Simulation summary

[r2SCAN meta-GGA] Ir (#225), F-O pair (both atoms off-center substitutionals on Ir sites), periodic simulation cell of 108 sites (remark: the two sharing one site, which wasn't tried, may be lower): pair separation r(F–O) for the most stable structure identified = 2.28 angstrom
[ωB97X-D3(BJ)] reactant complex of the gas-phase protolysis Pt(CH3)2CpF + HF → Pt(CH3)CpF2 + CH4, singlet spin state: Pt–C distance (bond broken in the reaction) = 2.05 angstrom, platinum-carbon bond order from Mayer analysis for the bond that the reaction breaks = 0.91, H–F distance (bond broken in the reaction) = 0.97 angstrom, hydrogen-fluorine bond order from Mayer analysis for the bond that the reaction breaks = 0.84, distance between the Pt and F atoms that become bonded in the reaction = 3.47 angstrom, Mayer bond order for the platinum–fluorine bond established in the course of the reaction = 0.05
[RPBE//rev-vdW-DF2] the reaction AlH(CH3)2* → Al(CH3)2* + H* on Al-terminated RuAl(100) precovered with 3.1 (Cp) per nm², 1.61 nm² cell (remark: this method puts whole depositions too far uphill; an adsorbed state may be short-lived): reaction energy with each species adsorbed separately = -0.08 eV
[HSE06 hybrid DFT] alpha-quartz SiO2 (P3221), P on Si's site next to a vacancy of Si, net spin 0 μB at charge -1 and 1 μB at charge -2 (remark: a lower electronic state was found; one charge is never the lowest (negative U); one vibration describes it poorly; from an extrapolated curve; such barriers missed their lab check, and real ones can be far lower): Marcus barrier for electron capture in charge state -1 = 0.10 eV
[DFT (PBEsol)] otherwise H-covered Si(110), band of the bend of SiH bonded to Ge and two Si (2 modes per cell) beside the reacting site before the step SiH4(g) → SiH3* + H* (at two bonded surface atoms (bare Ge and bare Ge)), 1.3 nm² cell (remark: not checked against measurements): IR intensity per cell from the dynamic dipole normal to the surface = 0.9 km/mol
[HSE06 hybrid DFT] baddeleyite (ZrO2), Fe_Zr, total spin moment of 4 μB in the 0 charge state and 5 μB in the -1 charge state (remark: the spin is unsure): E(-/0) - E_VBM = 0.79 eV, E_CBM - E(-/0) = 4.50 eV
[ωB97M-V//r²SCAN+rVV10] fluorinated β-Ga2O3(010) with 11.6 F/nm², ligand transfer F* + SiH2Cl2 → Cl* + SiH2FCl, which hands Cl to a top Ga atom (originally bonded to 3 F and 2 O), A = 1.37 nm² per surface cell (remark: not checked against measurements; the ligand ends on another atom; the surface is metastable, as it has a lower form): reaction energy at infinite separation of both reactants and products = -0.82 eV, energy to desorb the gaseous product = 0.15 eV
[rev-vdW-DF2] N2O on Mo(110) with 3.6 preadsorbed PF3 per nm², lateral cell area: 1.12 nm² (remark: an adsorbed state may be short-lived; only a state on top of the layer, and a chemisorbed one may have been missed; it may split as it lands): net atoms-in-molecules (AIM) charge of the adsorbate = 0.00 e, adsorption-induced work function shift Δφ = 0.01 eV, highest harmonic vibrational frequency of the adsorbate = 2265 cm-1
[RPBE on rescaled r²SCAN geometries] OsAl (Pm-3m), P trapped at a vacancy of Os, P next to 7 Os and 4 Al, one Al atom moved from its own site to a site of Os, including the vacancy's formation, P taken from P2 gas, removed Os referred to the pure element (remark: not checked against measurements): solution energy E_sol excluding zero-point energy = -0.24 eV, solution energy including r2SCAN zero-point energy = -0.22 eV
[DFT (PBEsol)] Ge(100)-(2×1), with one OH and one H on each dimer, and every OH on the same side of the row, band of the Hf-O stretch of O bonded to Ge and Hf (mixed with the motion of the slab's own bonds; Ge-O stretch of O bonded to Ge and Hf; 2 modes per cell) at the reacting site after the step O-H* + Hf(NEtMe)4 → O-Hf(NEtMe)3* + HNEtMe, 1.3 nm² cell (remark: not checked against measurements; the product may have lower forms; rough, from few k-points): infrared band strength per cell, summed over the two in-plane axes = 19 km/mol
[r2SCAN meta-GGA] 2H-MoS2 (#194), Cl_S–Ta_Mo center, 2H structure, lattice parameters fixed at measured values, net charge 0: Bader atomic charge at a single S site (distance to defect centre: 2.5 Å) = -0.72 e, average partial charge from Bader analysis of 2 sulfur atoms 2.6 Å away from the defect center = -0.71 e, average partial charge from Bader analysis of 2 molybdenum atoms 2.6 Å away from the defect center = 1.21 e, average Bader charge of 2 S atoms 3.4 Å from the defect center (lower-valued of 2 types at that distance) = -0.70 e, Bader charge on a single S atom at 3.4 Å from the defect centre, the higher of 2 distinct values there = -0.63 e, average partial charge from Bader analysis of 2 molybdenum atoms 3.4 Å away from the defect center = 1.22 e
[r²SCAN-D4//ωB97X-D3(BJ)] reactant complex of the gas-phase oxygen transfer Ir(Me-amd)(CO) + N2O → IrO(Me-amd)(CO) + N2, singlet; Me-amd: N,N'-dimethylacetamidinate (remark: not checked against measurements; strong spin-orbit coupling is left out): H_rel (298 K, separated reactants as zero) = -137.1 kJ/mol
[DFT-LDA] polar o-HfO2 co-doped with cation-site Sc (3.12%) and anion-site H (1.56%), zero stress, single Hf31ScO63H SQS, homogeneous polarization switching via Pbcm, O ions crossing the cation planes (remark: not checked against measurements): transition-state energy for polarization switching, relative to the initial polar state = 161.4 meV per formula unit, reaction energy of polarization switching, E_final − E_initial, without dopant rearrangement = -0.1 meV per formula unit, spontaneous polarisation along c, taken as half the switched charge = 66.8 μC/cm2
[r²SCAN on HSE06 geometries] monoclinic HfO2 (P21/c), In on Hf's site next to interstitial Li, charge +1, spin 1/2, about C1 symmetry, nucleus: O with 2 Hf at 2.07 to 2.11 Å, 1 In at 2.28 Å and 1 O at 2.33 Å, 2.33 Å from the atom with the most spin (remark: in a test radical the isotropic part was over 25% off the all-electron value): isotropic hyperfine interaction with the oxygen-17 nucleus = -66.6 MHz, axial component of the ¹⁷O hyperfine tensor, (A∥ − A_iso)/2 = -64.1 MHz
[optB86b-vdW on r²SCAN geometries] TiSi2 (#63), interstitial Pt (Pt_i) diffusion, setting with a shortest and b longest (remark: not checked against measurements): Em along [100] = 2.56 eV, migration barrier within the (010) plane = 2.61 eV, upper-bound activation energy for migration in three dimensions = 3.55 eV, formation energy of the highest transition state for Pt migration, referenced to bulk Pt = 3.89 eV
[harmonic transition-state theory on optB88-vdW//rev-vdW-DF2] reaction Rh(CH2CHCHCH2)(Cp)* → Rh(Cp)* + CH2CHCHCH2* on Rh(211) precovered with 1.7 (Cp) per nm², lateral cell area: 1.78 nm² (remark: the same calculation in rev-vdW-DF2 missed its lab check on clean surfaces' barriers; the layer rearranges into a higher form than its reference, and a lower one may exist; the search may have missed a lower arrangement of the layer; may be too fast, as any rise to the separated fragments isn't counted): log10 k_fwd (s⁻¹) at 200 °C = 8.9, log10 k_fwd (s⁻¹) at 300 °C = 9.6, log10 k_fwd (s⁻¹) at 400 °C = 10.1, base-10 logarithm of the reaction probability per incident gas molecule at 300 °C, if not blocked by the layer = 0.0
[harmonic transition-state theory on rev-vdW-DF2] reaction Sc(MeCp)3* + H* → Sc(MeCp)2* + MeCpH* on Sc/Si-terminated ScSi(010) (axes c < a < b), MeCpH: 1-methylcyclopentadiene (remark: this method missed its lab check on barriers; the saddle is only one stage's, and another may be higher; DFT didn't follow the whole path): base-10 logarithm of the per-site reverse rate constant in s⁻¹ at 300 °C and unit coverages = -0.2
[HSE06 on r²SCAN geometries] amorphous InGaZnO_x (In/Ga/Zn molar ratio 2/3/1), In atom (bonded to 5 O; to 6 O without the defect; 2.34 Å from the defect) at an O vacancy (charge +2; the missing O was bonded to 4 In; nearest metals In at 2.0 Å, In at 2.3 Å, In at 2.3 Å, In at 2.4 Å and Ga at 3.8 Å) (remark: such values missed their lab check, which had only other elements; a learned potential made the glass; includes a lasting rearrangement of the glass): C_Q (e²qQ/h) of ¹¹⁵In = -101 MHz
[PBEsol ΔSCF on HSE06 geometries] Al2O3 on (0001)-oriented Al0.25Ga0.75N, O atom (bonded to 3 Al at 1.74 to 1.84 Å; 3.3 Å from the defect's centre; 1.4 Å into the amorphous Al2O3 from the interface at the N face (000-1) of Al0.25Ga0.75N) at an N dangling bond (backed by two Ga and one Al) with O in place of the N (charge 0; 1.2 Å into the Al0.25Ga0.75N from the interface at the N face (000-1) of Al0.25Ga0.75N) in a stack (remark: atoms' shifts narrowly missed their lab check; one small model of the interface; the glass has partly ordered): O 1s chemical shift from the average binding energy in the bulk-like region of the amorphous Al2O3 in the absence of the defect = 0.14 eV, initial-state (IS) core-level shift ΔEIS of O 1s, with the mean binding energy inside the defect-free amorphous Al2O3 taken as zero = 0.10 eV, O 1s binding energy shift arising from final-state effects, relative to the average line inside the amorphous Al2O3 in the absence of the defect = 0.04 eV
[r²SCAN+rVV10//rev-vdW-DF2] H atom transfer from adsorbed C2H6 to the Al-terminated Ni2Al3(10-11) surface, leaving C2H5* (remark: the same calculation in rev-vdW-DF2 missed its lab check): activation energy from the adsorbed reactant = 1.11 eV, TS energy vs. gas-phase reactant = 0.88 eV
[r2SCAN meta-GGA] In-Zn-O in the amorphous phase (In:Zn at. ratio 1:5), O atom (bonded to 4 Zn; 3.68 Å from the defect) at an O vacancy (charge +2; the missing O was bonded to 3 In and 1 Zn; nearest metals In at 2.3 Å, In at 2.4 Å, In at 2.7 Å, Zn at 2.8 Å and Zn at 3.2 Å) (remark: not checked against measurements; a learned potential made the glass; without the cell's charged background, about 0.2 eV higher per unit of positive charge; with the core hole its sign may differ): O 1s binding energy shift without final-state effects, relative to the O average in the defect-free film = 0.61 eV, initial-state contribution to the O 1s binding energy shift, referenced to the same atom with no defect present = 0.03 eV
[all-electron r²SCAN ΔSCF on r²SCAN+rVV10 geometries] gaseous formic acid (HCOOH), O atom (bonded to H and C), isolated molecule: O 1s binding energy shift relative to O bonded to 2 H in gas-phase H2O = 0.87 eV
[r²SCAN ΔSCF] In-Ga-O in the amorphous phase (In:Ga at. ratio 1:1), O atom (neighbours Ga at 1.84 Å (which has 4 O), Ga at 1.88 Å (3 O), In at 2.17 Å (6 O); 2.49 Å from the defect) at an O vacancy (charge 0; the missing O was bonded to 1 In and 2 Ga; nearest metals Ga at 1.5 Å, In at 1.6 Å, Ga at 2.6 Å, Ga at 3.3 Å and In at 3.4 Å) (remark: not checked against measurements; a learned potential made the glass): EB(O 1s) − ⟨EB(O 1s, defect-free film)⟩ = 0.03 eV
[r2SCAN meta-GGA] Al3Hf (I4/mmm), free-standing 0.62 nm diameter [100] nanowire, D022 structure, 7 atoms per repeat, as Al5Hf2: bond deficit of the ideal cut normalised to the bulk bond count (r_cut = 3.33 Å) = 48 %, share of atoms with fewer nearest neighbours than in the bulk (ideal cut) = 100 %
[rev-vdW-DF2] dissociation of adsorbed CHOH into COH* and H* on Al-terminated ZrAl3(110) (D0₂₃ structure): C–H distance in the transition state, breaking bond = 1.61 angstrom, ν_imag of the transition state (magnitude, slab frozen) = 898 cm-1, q_Bader(ads) at the TS = -1.87 e, E_ZPE(TS) − E_ZPE(IS) = -0.15 eV
[DD-r²SCAN] 4H-SiC (P63mc), Nb on Si's site, in its lowest form at each charge (remark: not checked against measurements): relaxation volume in charge state +1 with the Fermi level at the valence band maximum = 7.1 Å³, relaxation volume at charge +1, Fermi level at the bottom of the conduction band = 7.6 Å³, slope of defect formation energy vs. (001) biaxial tensile strain, charge state +1, Fermi level at VBM = -269 meV/%, ∂E_form/∂ε for [100] uniaxial loading with free lateral relaxation, tensile strain positive, charge +1, Fermi energy at the VBM = -107 meV/%
[PBEsol (partly with r²SCAN force constants) + T-matrix and Boltzmann transport] zinc-blende AlAs, Ni_Al, neutral defect with 3 unpaired electrons, concentration 1 × 10²⁰ cm⁻³ (remark: the same calculation in r2SCAN missed its lab check; leaves out scattering by the defect's spin or reorientation): κ_lat at room temperature with the defects modeled as pure mass disorder = 57.3 W/m-K, lattice thermal conductivity κL at room temperature including only the force-constant perturbation of the defect = 54.3 W/m-K
[rev-vdW-DF2//r²SCAN+rVV10] amorphous Si3N4 surface terminated with 4.3 NH2 and 4.3 NH per nm², etch step (*N)SiF3 + HF(g) → *NH + SiF4(g) (HF breaking the last Si-N back bond, with a neighbouring group of the surface as the proton's relay; once the site has reacted with 2 HF), scission of the 1.67 Å bond at the Si with starting bonds Si-F 1.58, 1.58, 1.58 Å and Si-N 1.67 Å, in-plane cell area 1.16 nm² (remark: not checked against measurements; one patch of a glass that a learned potential made; one site of one small amorphous model; the surface is metastable, as it has a lower form): initial-state adsorption energy Ead (negative for binding) = -0.76 eV, reaction energy from separated reactants to separated products at the most favorable site found = -0.11 eV
[r2SCAN meta-GGA] amorphous In-Ga oxide (In:Ga = 2:1), O atom (bonded to 3 In and 1 Ga; 2.49 Å from the defect) at an O vacancy (charge +2; the missing O was bonded to 2 In and 1 Ga; nearest metals Ga at 2.0 Å, In at 2.2 Å, In at 2.6 Å, In at 3.0 Å and Ga at 3.4 Å) (remark: not checked against measurements; a learned potential made the glass; without the cell's charged background, about 0.2 eV higher per unit of positive charge; with the core hole its sign may differ): O 1s binding energy shift without final-state effects, relative to the O average in the defect-free film = 0.38 eV, initial-state contribution to the O 1s binding energy shift, referenced to the same atom with no defect present = 0.16 eV
[HISS] Al_Hf near the a-HfO2/a-InGaZn4O7 interface, site in the amorphous HfO2 film, 1.0 Å off interface 1, CN = 5 (O) (remark: one site in one model; involves a charge at which the stack's own anions bond to each other; not converged with the cell's size; the same calculation in HSE06 missed its lab check): (+1/-1) charge transition level above the a-InGaZn4O7 VBM = 1.92 eV
[HSE06 hybrid DFT] cubic ZnTe, Fe_i, Δμi = 0 for all elements, relative to the elemental phases (remark: a lower state may be missing; the guest may have taken a host atom's site; a hybrid suits this metal reservoir poorly; not checked against measurements): charge-state 0 formation energy (EF at the VB maximum) = 2.52 eV, charge-state -1 formation energy (EF at the VB maximum) = 4.53 eV
[r2SCAN meta-GGA] antipolar orthorhombic (Pbca) Hf0.5Zr0.5O2 with Se on 6.25% of the anion sites, zero stress, one Hf16Zr16O60Se4 special quasirandom structure (SQS) (remark: not checked against measurements; the antipolar phase is strongly distorted): shortest axis of the pseudocubic unit cell = 5.134 angstrom, middle pseudocubic lattice parameter = 5.142 angstrom, long-axis lattice parameter of the pseudocubic cell = 5.330 angstrom